DFT results

With ωB97X-D3(BJ), we obtain for gaseous PClBr2 (name: dibromochlorophosphine) a zero-point energy of 0.116 eV.

With ωB97X-D3(BJ), we obtain for gaseous Ge(vinyl) (name: vinylgermanium) a zero-point energy of 1.120 eV, a lowest harmonic wavenumber of 188 cm-1 and a highest harmonic wavenumber of 3199 cm-1.

Calculations on gaseous FeOBr (name: bromooxoiron) with ωB97X-D3(BJ) yield a zero-point energy of 0.085 eV.

With ωB97X-D3(BJ), we obtain for gaseous Si(OtBu)2⁺ (doublet, cation of: bis(tert-butoxo)silicon) a zero-point energy of 6.911 eV.

With ωB97X-D3(BJ), we obtain for gaseous Sn(iPr)(NMe2)2⁻ (singlet, anion of: bis(dimethylamido)(isopropyl)tin) a zero-point energy of 6.904 eV.

Calculations on gaseous IrOF (name: fluorooxoiridium) with ωB97X-D3(BJ) yield a zero-point energy of 0.130 eV.

With ωB97X-D3(BJ), we obtain for gaseous RhCp(CO)2⁻ (doublet, anion of: dicarbonyl(cyclopentadienyl)rhodium) a zero-point energy of 2.623 eV.

With ωB97X-D3(BJ), we obtain for gaseous SnMe3(OiPr) (name: isopropoxotrimethyltin) a zero-point energy of 5.634 eV.